{"formula": "amorphous 2:1:1 indium-gallium-zinc oxide", "case": "Zn atom (bonded to 4 O; 3.54 Å from the defect) at an O vacancy (charge 0; the missing O was bonded to 2 In, 1 Ga and 1 Zn; nearest metals Ga at 2.2 Å, Zn at 2.2 Å, In at 2.3 Å, In at 2.6 Å and In at 3.0 Å)", "xc": "r²SCAN", "remark": "not checked against measurements; a learned potential made the glass; includes a lasting rearrangement of the glass; with the core hole its sign may differ", "ΔEB(Zn 1s, initial state) with respect to the pristine-film Zn average [eV]": -0.33, "Zn 1s BE shift (initial state only, same atom, defective minus pristine) [eV]": -0.16}
{"formula": "N adatom on single-layer 1T-PtS2", "xc": "HSE06//r²SCAN+rVV10", "remark": "the same calculation in r2SCAN+rVV10 missed its lab check on barriers; the adatom is metastable, as it's lower once it enters or rearranges the surface; it may sink or react before it hops", "surface migration energy by the hopping mechanism, easiest direction [eV]": 1.870}
{"formula": "amorphous 3:2:1 indium-gallium-zinc oxide", "case": "H atom (neighbours Ga at 1.64 Å (which has 4 O), Zn at 1.68 Å (3 O); nearest O at 2.43 and 2.59 Å) at an O vacancy holding one H (charge 0; as H on metal; the missing O was bonded to 1 In, 1 Ga and 2 Zn; nearest metals Zn at 1.9 Å, Ga at 1.9 Å, Zn at 2.4 Å, In at 2.4 Å and Ga at 2.6 Å)", "xc": "HSE06 on r²SCAN geometries", "remark": "a learned potential made the glass; this form is never the stable one in HSE06", "local s spin magnetization inside the PAW sphere [electrons]": 0.004}
{"formula": "hydroxylated (-111) surface of monoclinic HfO2, bearing 2.3 terminal and 2.3 bridging OH groups per square nanometre", "case": "reaction O-H* + Sb(OEt)3 → O-Sb(OEt)2* + EtOH (first ligand exchange), 1.31 nm² slab cell", "xc": "rev-vdW-DF2//r²SCAN+rVV10", "remark": "r2SCAN+rVV10 missed its lab check on barriers; other bonds change too; the path ends above the lowest product, and the step's own rise may be far lower; the saddle may be that of another motion", "overall energy barrier including desorption (largest rise from any state to a later one) [eV]": 1.17}
{"formula": "[GeOF(OH)]²⁻(aq)", "case": "singlet trigonal-pyramidal species", "xc": "B3LYP-D4/C-PCM with no outer waters", "highest vibrational wavenumber in the harmonic approximation [cm-1]": 3780}
{"formula": "aqueous In-O scission with H3PO4 as the etching species (In(OH)2(H2O)-OIn(OH)2(H2O) cluster for In2O3)", "case": "microsolvated by 3 extra waters, 1 mol/L etchant, metal binds the entering ligand first", "xc": "LC-ωPBE-D3(BJ)/SMD//B3LYP-D4", "remark": "this method missed its lab check; the change with temperature is unreliable; the metal has fewer neighbors than in many solids, so may react far more easily than its film; the metal may hold too few waters; ωB97M-V's barriers on metals are below measured ones; forms with a further bridge, which can be much lower, were left out", "log10 of the per-bond transition state theory rate in s⁻¹ at 80 °C in 1 M etchant": 5.5, "log10 of the per-bond transition state theory rate in s⁻¹ at 160 °C in 1 M etchant": 6.8}
{"formula": "molybdenum phosphide (MoP)", "sg": "P-6m2", "case": "self-supporting film (orientation (11-20), thickness 0.65 nm), 4-atomic-layer slab, ordered O adsorption on the top side at a coverage of 5.6 × 10¹⁴ atoms/cm², conduction along [0001] at 300 K", "xc": "PBEsol on rescaled r²SCAN geometries", "remark": "not checked against measurements; a lower magnetic state may have been missed; functionals differ widely on its moments", "G_ball/W (ΔEF = -0.2 eV) [G₀/nm]": 4.70, "G_ball/W (ΔEF = -0.1 eV) [G₀/nm]": 4.41, "G_ball/W (ΔEF = +0.1 eV) [G₀/nm]": 4.11, "G_ball/W (ΔEF = +0.2 eV) [G₀/nm]": 4.74}
{"formula": "fluorinated m-HfO2(-111) with 18.3 F/nm²", "case": "reaction Hf* + F* + Htfac(g) → Hf(tfac)* + HF(g) (tfac = trifluoroacetylacetonate) at a top Hf atom (originally bonded to 6 F; already out on the surface, 6.3 Å from its lattice site), reconstructed surface, 1.31 nm² cell", "xc": "rev-vdW-DF2//r²SCAN+rVV10", "remark": "not checked against measurements; the surface has many rebuilt forms, and lower ones may exist; the surface is metastable, as it has a lower form", "ΔE_uptake of the ligand [eV]": -0.77}
{"formula": "h-boron nitride", "sg": "P63/mmc", "case": "nitrogen-oxygen pair (N_{B}–O_{N}), at the measured lattice, charge 0, spin 1/2, about Cs symmetry, nucleus: B with 3 N at 1.44 to 1.45 Å, 3.12 Å from the atom with the most spin, mean of 2 alike", "xc": "HSE06", "remark": "in a test radical the isotropic part was over 25% off the all-electron value", "principal ¹¹B hyperfine coupling constant of smallest magnitude [MHz]": -0.72, "middle ¹¹B hyperfine tensor eigenvalue (ordered by magnitude) [MHz]": -0.84, "¹¹B principal hyperfine component Azz (largest in magnitude) [MHz]": 1.33, "core polarisation term of the ¹¹B isotropic HFCC [MHz]": 0.02}
{"formula": "oxygen vacancy (V_O) close to the interface between amorphous ZrO2 and amorphous Al2O3", "case": "0.1 Å deep in a-Al2O3, measured from interface 1", "xc": "HISS", "remark": "one site in one model; the glass itself may hold the carrier; the defect moves or rebonds away from this site; the same calculation in HSE06 missed its lab check", "(+1/-1) charge transition level above the VBM of amorphous ZrO2 [eV]": 5.60}
{"formula": "w-Al0.67Sc0.33N(0001) capacitor (Mo(110) electrodes, shorted, V = 0)", "case": "8 cation planes thick, ordered alloy with zigzag chains of the rarer cation, bcc Mo strained to fit the film, abrupt single-domain model, with Nb in place of the metal of the electrode's first plane at its top interface, polarized toward the top interface, planes counted from the interface that the polarization points away from", "xc": "r²SCAN+rVV10", "remark": "not checked against measurements", "layer-resolved out-of-plane cation–anion polar shift (cation layer 7) [Å]": 0.51, "layer-resolved out-of-plane cation–anion polar shift (cation layer 8) [Å]": 0.55}
{"formula": "amorphous HfO2/amorphous InGaZnO4 heterostructure", "case": "O atom (bonded to 3 Hf at 2.02 to 2.15 Å; 0.5 Å from the defect's centre; 2.3 Å into the amorphous HfO2 from the interface) at an O vacancy (charge +2; 1.9 Å into the amorphous HfO2 from the interface) in a stack", "xc": "PBEsol ΔSCF on HSE06 geometries", "remark": "atoms' shifts narrowly missed their lab check; one small model of the interface; includes a wider rearrangement of the stack; atoms move off their sites; the defect has rebonded away from its first site", "O 1s binding energy shift with respect to the same atom without the defect [eV]": 0.98, "O 1s core-level shift in the initial-state approximation, with respect to the same atom in the absence of the defect [eV]": 0.94, "final-state (screening) contribution to the O 1s binding energy shift relative to the same atom in the defect-free structure [eV]": 0.04}